(-112)-oriented MgZr6N surface (P-1) / r2SCAN / E_surf: 1.52 J/m2
(201)-oriented YNi2Si surface (Pnma), spin-unpolarized / r2SCAN / E_surf: 1.63 J/m2
HfRhCu2 (F-43m), (210) surface / r2SCAN+rVV10 / E_surf: 2.07 J/m2
(010)-oriented Er3GaS6 surface (Pnnm) / r2SCAN (remark: may be polar) / E_surf: 1.07 J/m2
Cd2ZnO3 (Cmc21), (110) surface / r2SCAN / E_surf: 1.01 J/m2
Pr2HgSi2 (P4/mbm), (210) surface / r2SCAN / E_surf: 0.96 J/m2
(11-1)-oriented PbZrO4 surface (P2/c) / r2SCAN+rVV10 / E_surf: 1.27 J/m2
(001)-oriented HgCd2Te2Se surface (I-4m2) / r2SCAN+rVV10 / E_surf: 0.22 J/m2